First-principles data

When a sheet of MoS2 (+1.6% uniaxial strain in its plane, at right angles to a shortest lattice vector) is calculated with GFN1-xTB (tight binding) (remark: without LO-TO splitting), the highest optical phonon frequency at Γ is 406 cm-1. When Cd2 N4 Si1 Sn1 [Pc, monoclinic] (sheared by +3% between the [010] and [001] axes) is calculated with DFT-PBE, the reciprocal of the direction-averaged inverse hole effective mass is 0.419 m₀, the E_strained − E_unstrained is 2.783 meV/atom and the shear component of the stress tensor is 2.116 GPa.